First-principles data

BaPdF6 [R-3m] (gap: HSE06, wavelength: 589, thickness: 500) was studied in r2SCAN+rVV10 with independent particles and HSE06's gap, where its electronic contribution to the relative permittivity at the independent-particle level equals 2.98. Within r2SCAN, NaOH [Pbcm] is found to have a net magnetization of 0.00 μB per atom. Within HSE06, on r2SCAN+rVV10's cells, ordered K0.5Na0.5Se0.5S0.5 [P63mc] is found to have a pressure coefficient of the HSE06 band gap of 3.0 meV per GPa. Co2V2O7 [C2/m] was studied in PBE, where its calculated band gap equals 0.23 eV. Within r2SCAN+rVV10, ordered RbI0.75Br0.25 [R-3m] is found to have a formation energy per atom of -1.77 eV per atom. HfTiNi6 [P4/mmm] was studied in r2SCAN, where its formation energy per atom equals -0.45 eV per atom. Within r2SCAN, Mn2RhAl [I4/mmm] is found to have a crystallographic density Dx of 7.10 g/cm^3, a cohesion energy of 4.34 eV per atom and a density of states at the Fermi level of 0.532 per eV per atom. Within r2SCAN, Gd3Sn2Si [Cmcm] is found to have a crystallographic density Dx of 7.77 g/cm^3, an energy above the convex hull of competing phases of 40 meV/atom, a cohesion energy of 4.66 eV per atom and a density of states at the Fermi level of 0.57 per eV per atom. Within r2SCAN, Zr3NbO8 [I-42m] is found to have a maximum atomic magnetic moment μ_max of 0.45 μB, a magnetic polarization J of 0.00 T and an energy of the lowest non-ferromagnetic order relative to the ferromagnetic state of -4 meV per magnetic atom. Within r2SCAN+U, AgNiF3 [R-3c] is found to have a formation energy per atom of -1.86 eV per atom. Within r2SCAN, ordered Hg0.5Cd0.5Al2O4 [F-43m] is found to have a net magnetization of 0.00 μB per atom. Li2MgNi2O5 [Cm] was studied in r2SCAN, where its crystallographic density Dx equals 4.63 g/cm^3, its cohesion energy equals 4.65 eV per atom and its density of states at the Fermi level equals 0.183 per eV per atom.